{"formula": "4H-CSi", "sg": "P6₃mc, hexagonal", "case": "Si self-interstitial, 4H polytype, charge +1, spin 1/2, about C1 symmetry, nucleus: C with 5 Si at 1.86 to 2.04 Å, 2.0 Å from the atom with the most spin", "xc": "DD-PBE0 on HSE06 geometries", "remark": "this charge is never the stable one; probably depends on the cell's size; sensitive to the k-mesh; rough, as it's sensitive to the k-mesh", "isotropic ¹³C hyperfine coupling a [MHz]": 68.3, "axial ¹³C hyperfine coupling b (A∥ = a + 2b) [MHz]": -0.98}
{"formula": "C", "sg": "Fd-3m", "case": "Be on C's site next to N on C's site, charge 0, spin 1/2, about Cs symmetry, nucleus: C with 4 C at 1.53 to 1.55 Å, 4.01 Å from the atom with the most spin, mean of 2 alike", "xc": "r²SCAN on HSE06 geometries", "remark": "in a test radical the isotropic part was over 25% off the all-electron value", "isotropic ¹³C hyperfine coupling a [MHz]": 7.85, "axial ¹³C hyperfine coupling b (A∥ = a + 2b) [MHz]": 3.55}